{"compound": "the reaction NiCp(NO)* → Ni(Cp)* + NO* on Al/Ni-terminated NiAl(110) precovered with 4.3 C2H5 per nm²", "system": "0.94 nm² cell", "method": "harmonic transition-state theory on rev-vdW-DF2", "remark": "this method missed its lab check on clean surfaces' barriers; the layer rearranges into a higher form than its reference, and a lower one may exist; the barrier may be too high, as the path starts above the reactants' lowest state; may be too fast, as any rise to the separated fragments isn't counted", "log10 of the rate constant of the forward reaction in s⁻¹ at 200 °C": 5.0, "log10 of the rate constant of the forward reaction in s⁻¹ at 300 °C": 6.4, "log10 of the rate constant of the forward reaction in s⁻¹ at 400 °C": 7.5}
{"compound": "reaction Ir(MeCp)(chd)* → Ir(cyclo[C(CH2)CHCHCHCH])(chd)* + H* on Ir(211) precovered with 5.5 H per nm²", "system": "1.82 nm² cell, chd: 1,3-cyclohexadiene", "method": "harmonic transition-state theory on optB88-vdW//rev-vdW-DF2", "remark": "the same calculation in rev-vdW-DF2 missed its lab check on clean surfaces' barriers; an adsorbate's ring lies on the surface, and has nearly left its metal; may be too fast, as any rise to the separated fragments isn't counted", "log10 of the rate constant of the forward reaction in s⁻¹ at 200 °C": 6.9, "log10 of the rate constant of the forward reaction in s⁻¹ at 300 °C": 8.0, "log10 of the rate constant of the forward reaction in s⁻¹ at 400 °C": 8.8}
{"compound": "splitting of Al(CH₃)₂Cl* into Al(CH₃)Cl* + CH₃* on the mixed aluminum/ruthenium-terminated RuAl(110) surface", "method": "harmonic transition-state theory on r²SCAN+rVV10//rev-vdW-DF2", "remark": "the same calculation in rev-vdW-DF2 missed its lab check on barriers; it probably has a faster way to split; the slab's lower magnetic state isn't used", "log10 of the rate constant of the forward reaction in s⁻¹ at 200 °C": 11.7, "log10 of the rate constant of the forward reaction in s⁻¹ at 300 °C": 11.8, "log10 of the rate constant of the forward reaction in s⁻¹ at 400 °C": 11.9, "lg(k_rev/s⁻¹) at 300 °C, site-normalised, unit coverages": 9.1, "log10 γ at 300 °C, γ = reaction probability per gas-surface collision": 0.0}
{"compound": "*HCOOH → *COOH + *H on Rh(111) predosed with fluorine to 9.9 atoms nm⁻²", "system": "A = 1.01 nm²", "method": "harmonic transition-state theory on r²SCAN+rVV10//rev-vdW-DF2", "remark": "the same calculation in rev-vdW-DF2 missed its lab check on clean surfaces' barriers; the barrier may be too high, as the path starts above the reactants' lowest state; the slab's lower magnetic state isn't used", "log10 of the rate constant of the forward reaction in s⁻¹ at 200 °C": 2.0, "log10 of the rate constant of the forward reaction in s⁻¹ at 300 °C": 3.8, "log10 of the rate constant of the forward reaction in s⁻¹ at 400 °C": 5.1, "lg(k_rev/s⁻¹) at 300 °C, site-normalised, unit coverages": 5.3}